Computed values

the gas-phase dissociation SiCpMe3⁺ → SiMe3⁺ + Cp | ωB97M-V//ωB97X-D3(BJ) (remark: not checked against measurements) | dissociation energy at 0 K: 1.61 eV
gaseous Ir(CO)(PF3)⁺, singlet, cation of: carbonyl(trifluorophosphine)iridium | ωB97M-V//ωB97X-D3(BJ) | electronic energy of the triplet relative to the singlet: 0.36 eV
Si0.5Ge0.5(100)(2×1) with one H per dimer atom, etch step (*Ge)2(*SiH)GeH + HCl(g) → (*Ge)2GeHCl + *SiH2 (HCl breaking the Ge-Si dimer bond), 1.22 nm² cell | rev-vdW-DF2//r2SCAN+rVV10 (remark: not checked against measurements; one random arrangement of the alloy) | adsorption energy before reaction (negative if bound): -0.13 eV | reaction energy (from the separated reactants to the product): -0.68 eV
the reaction SiBr2N(CH3)2* → N(CH3)2* + SiBr2* on Si-terminated Mo3Si(110) | r2SCAN+rVV10//rev-vdW-DF2 (remark: not checked against measurements) | reaction energy (each species adsorbed separately): 0.35 eV
gas-phase dissociative ionization e⁻ + Sn(vinyl) → Sn + C2H3⁺ + 2 e⁻ | CCSD(T)//ωB97X-D3(BJ) (remark: not checked against measurements; an atom's spin-orbit lowering may be too small) | thermochemical threshold energy at 0 K: 11.25 eV
a-In–Ga–Zn–O with cation ratio In:Ga:Zn = 2:3:1, O atom (bonded to 4 In; to 3 In without the defect; 3.99 Å from the defect) at interstitial H (charge -1; as H on metal; nearest metals In at 1.8 Å, In at 2.1 Å, Ga at 2.9 Å, In at 3.0 Å and Ga at 3.4 Å) | LAK on r2SCAN geometries (remark: such values missed their lab check; a learned potential made the glass; usually not the lowest form at this charge; the sign means little, as η is near 1) | quadrupole coupling C_Q of ¹⁷O: 2.61 MHz
Pca2₁ HfO2 with 3.12% Ba on cation sites, compensated by vacancies on 1.56% of O sites, (111) film at -1% biaxial strain, one quasi-random Hf31BaO63 cell, single domain, axis 1 the long one and 3 along the polarization as counted from fluorite | GGA-PBEsol (remark: not checked against measurements) | piezoelectric constant d33,f of a clamped film (along its normal): -2.75 pm/V
a-Si3N4 with 4.3 NH2/nm² and 4.3 NH/nm², reaction N-H* + SiH3Cl → N-SiH3* + HCl, 1.16 nm² cell, gas at 10 Pa | transition-state theory on optB88-vdW//r2SCAN+rVV10 (remark: not checked against measurements; its edge-sharing tetrahedra may be unusually reactive; one patch of a glass that a learned potential made; the adsorbed by-product has given its proton to another atom; the slab has a lower form) | Arrhenius activation energy of desorption of the gaseous product (250 °C): 0.93 eV | log10 of the rate constant of desorption of the gaseous product in s⁻¹ (250 °C): 7.4
amorphous SiO2 surface bearing 4.1 OH groups per nm², reaction O-H* + RuCpEt(CO)2 → O-RuEt(CO)2* + CpH (RuCpEt(CO)2 = dicarbonyl(cyclopentadienyl)(ethyl)ruthenium) at a full inhibitor layer of (dimethylamino)trimethylsilane (bound by SiMe3(NMe2) + H* → SiC3H9* + C2H7N; 2.8 per nm²), less one molecule per cell,, 1.45 nm² cell, gas at 10 Pa | transition-state theory on HSE06-D3(BJ)//r2SCAN+rVV10 (remark: not checked against measurements; one patch of a glass that a learned potential made; the slab has a lower form; with estimated vibrations) | Arrhenius activation energy of the reaction from the adsorbed state (250 °C): 1.85 eV | log10 of the rate constant of the reaction from the adsorbed state in s⁻¹ (250 °C): -5.2 | log10 of the reverse rate constant in s⁻¹ (250 °C): 8.9 | Arrhenius activation energy of desorption of the gaseous product (250 °C): 0.87 eV | log10 of the rate constant of desorption of the gaseous product in s⁻¹ (250 °C): 8.2 | log10 of the reaction probability per collision (250 °C): -17.2
on Rh(211), the step Rh(cyclo-CCHCHCHCH)(a) → Rh(a) + cyclo-CCHCHCHCH(a) | r2SCAN+rVV10//rev-vdW-DF2 (remark: this method puts whole depositions too far uphill; the slab's lower magnetic state isn't used) | reaction energy (each species adsorbed separately): -0.04 eV
Sb on Ge's site in free-standing monolayer GeSe (puckered) | HSE06 hybrid DFT (remark: a lower bound, as the guest's own compounds aren't counted; not checked against measurements) | formation energy when neutral (Ge-rich, with Sb from solid Sb): 0.98 eV | formation energy when neutral (Se-rich, with Sb from solid Sb): 0.62 eV
SiHCl3_ads → SiCl3_ads + H_ads on silicon-terminated tetragonal WSi2(112) | RPBE//rev-vdW-DF2 | energy of the transition state relative to the gas-phase reactant: 0.86 eV